Calculated properties

At the r2SCAN+rVV10 level, Sn(NMe2)4 adsorbed on bare Ir(111) (molecular adsorbate, areal density 0.98 nm⁻²) (remark: this method missed its lab check; partly dissociated, with a bond stretched by over 18%; at best metastable, as a reacted form is lower in r2SCAN+rVV10) shows an adsorption energy (negative if bound) of -4.53 eV.
According to RPBE-D3//r2SCAN+rVV10, RuCpEt(CO)2 adsorbed on amorphous SiO2 with 4.1 F per nm² (molecular adsorbate, areal density 0.69 nm⁻²) (remark: not checked against measurements; one small patch, and a learned potential made the glass; the surface is metastable, as it has a lower form) has an adsorption energy (negative if bound) of -0.73 eV.
At the harmonic transition-state theory on RPBE//rev-vdW-DF2 level, the reaction EtCpH* → (EtCp)* + H* on Mo(110) (EtCpH: 1-ethylcyclopentadiene) shows a base-10 logarithm of the forward reaction rate constant in s⁻¹ at 200 °C of 11.2, a base-10 logarithm of the forward reaction rate constant in s⁻¹ at 300 °C of 11.6, a base-10 logarithm of the forward reaction rate constant in s⁻¹ at 400 °C of 11.8, a log10 of the site-normalized backward rate constant in s⁻¹ at unit coverages, 300 °C of 2.8 and a log10 of the reaction probability per gas-surface collision at 300 °C of -0.4.
According to DLPNO-CCSD(T)/CBS//B3LYP-D4 plus ωB97M-V/SMD solvation, Si-O bond breaking by HF2⁻(aq) in a cluster model of hydrogen silsesquioxane (SiH2(OSiH3)-OSiH3) (associative pathway, 3 additional explicit waters, etchant concentration 1 mol/L) (remark: this method missed its lab check) has a ΔG‡(25 °C, largest rise from reactants or any earlier minimum) of 49.6 kJ/mol and a common logarithm of the transition-state theory (TST) rate per bond per second in 1 molar etchant at 25 °C of 4.1.
At the PBE0-D3(BJ)//ωB97X-D3(BJ) level, the gas-phase dissociative electron attachment e⁻ + SnMe3(NHtBu) → SnMe3⁻ + NHtBu (remark: not checked against measurements) shows an Eth (thermochemical, 0 K) of 1.44 eV.
At the GGA-PBEsol level, silicon atoms randomly occupying molybdenum lattice sites in Mo1 Si2 (I4/mmm) (concentration 10% on the molybdenum sublattice, 3.2 per 100 sites overall) shows a density ρ of 6.02 g/cc and a ΔV/V0 vs. the defect-free crystal with equal site count (uncertainty ≥ 0.5 percentage points) of 1.0 %.
According to a collision-limit estimate on ωB97M(2)//PBE0-D3(BJ), the gas-phase reaction MoO(NMe2)4 → MoO(NMe2)3 + NMe2 (remark: not checked against measurements) has a log10 of an upper bound on the high-pressure rate constant in s⁻¹ at 200 °C of 2.3, a log10 of an upper bound on the high-pressure rate constant in s⁻¹ at 300 °C of 5.4 and a log10 of an upper bound on the high-pressure rate constant in s⁻¹ at 400 °C of 7.5.
According to r2SCAN+rVV10, HNMe2 adsorbed on bare TiN(111), ending in Ti (molecular adsorbate, areal density 1.08 nm⁻²) (remark: this method missed its lab check; the slab's magnetism is unchecked; the slab's magnetism is probably much exaggerated; at best metastable, as a reacted form is lower in r2SCAN+rVV10) has an adsorption energy (negative if bound) of -1.31 eV.